Calculated properties

r²SCAN+rVV10 run on Mn5FeCo6 (Cmmm), neutral Mn vacancy (site 1 of 3), 36-atom cell finished: density of states within about 0.4 eV of the Fermi level = 0.697 states/eV per atom, spin polarisation near the Fermi level = 28.26 %, net spin moment of the cell = 81.49 μB, largest spin moment on one atom = 3.287 μB
rev-vdW-DF2 run on InGaNAs (Cm, No. 8), (010) surface plane, 9.2 Å thick (remark: doubtful: it includes the strain energy of another functional's geometry) finished: surface energy = 0.33 J/m2
r²SCAN run on ScZrIn (I4mm, No. 107), (100) surface plane, 6.6 Å thick finished: surface energy = 1.50 J/m2
r²SCAN run on In4GaAlP6 (P3m1, No. 156), P-site Se (site 4 of 6), 1 out of 18 finished: lattice constant a = 4.097 Å, lattice constant c = 19.93 Å, mean distance from the doped site to its 4 nearest neighbours = 2.611 Å, change in volume per atom = 1.079 %
r²SCAN+rVV10 run on ScTiN (Pnma, No. 62) finished: density of states within about 0.4 eV of the Fermi level = 0.719 states/eV per atom
rev-vdW-DF2 run on Al4Ta2C5 (C2/m, No. 12), neutral C vacancy (next to 4 Al), pure-element reservoirs, 33-atom supercell (remark: doubtful: it includes the strain energy of another functional's geometry) finished: formation energy = 1.32 eV
GGA-PBEsol run on In3Al2PSb4 (Cm) finished: volume = 30.1 Å³/atom
HSE run on CrGaAl2 (I4/mmm, No. 139), neutral Al on the Ga site, pure-element reservoirs, 32-atom supercell (remark: doubtful: it includes the strain energy of another functional's geometry) finished: formation energy = -0.15 eV
PBEsol+DMFT run on CoPd3 (P4/mmm) finished: largest lasting moment of a d shell in the paramagnet = 1.877 μB, largest instantaneous moment of a d shell = 2.017 μB
HSE run on rock-salt ScP (Fm-3m), Se substituting for P, 1 in 27 finished: density of states within about 0.4 eV of the Fermi level = 0.087 states/eV per atom
SevenNet-0 (machine-learned potential) run on L12 Fe3Ge, Ge-site Mn, 1 out of 8 finished: substitution energy = 0.93 eV
r²SCAN-L run on Ca3Cu2Zn2P4 (P-3m1, No. 164), neutral interstitial H, pure-element reservoirs, 44-atom supercell (remark: doubtful: it includes the strain energy of another functional's geometry) finished: formation energy = 0.55 eV
LDA run on ZrCu2Ga (P63/mmc, No. 194), (10-10) surface plane, 7.2 Å thick finished: density of states within about 0.2 eV of the Fermi level = 0.554 states/eV per atom
r²SCAN+SOC run on WTiC2 (P31m, No. 157), (10-10) surface plane, 5.9 Å thick finished: calculated band gap = 0.00 eV
SevenNet-l3i5 (machine-learned potential) run on SnGe15 (R3m, No. 160), neutral Ge vacancy (site 14 of 15), 48-atom supercell, Sn-rich conditions finished: formation energy = 1.66 eV
rMS-RPBEl run on MnPd6In (P4/mmm, No. 123), In-site Tl, 1 out of 4 finished: density of states within about 0.4 eV of the Fermi level = 0.794 states/eV per atom, spin polarisation near the Fermi level = -1.38 %, net spin moment of the cell = 18.41 μB, largest spin moment on one atom = 4.047 μB
r²SCAN+D3(BJ) run on zinc metastannate (R3m, No. 160), freestanding sheet, 1L finished: cleavage energy = 0.58 J/m2
GGA-PBEsol run on TaGe (P213), (001) surface, 12.7 Å film finished: density of states within about 0.2 eV of the Fermi level = 0.429 states/eV per atom
GGA-PBEsol run on CsLi2Sb (Pmmn), (100) surface, 4.8 Å film finished: electron affinity = 1.84 eV
MACE-MPA-0 (machine-learned potential) run on Ga2AlN2As (Imm2, No. 44) (remark: doubtful: it relaxed to a cell whose proportions differ from the given one's by over 8%) finished: lowest optical phonon at the zone centre (negative if imaginary) = 97.12 cm⁻¹
HSE03 run on In3AsS3 (Cm, No. 8), (010) surface plane, 10.1 Å thick finished: calculated band gap = 1.81 eV
GGA-PBEsol run on KLiTlSb (R3m, No. 160), (11-20) surface plane, 4.7 Å thick finished: electron affinity = 2.92 eV
HSE run on Sr2PtNi3Ge4 (P-4m2, No. 115), neutral Ge vacancy (site 2 of 3), simulation box of 30 atoms finished: density of states within about 0.4 eV of the Fermi level = 0.466 states/eV per atom
GGA-PBEsol run on HfTiS4 (P21, No. 4), (100) surface plane, 11.6 Å thick finished: ionization potential = 6.01 eV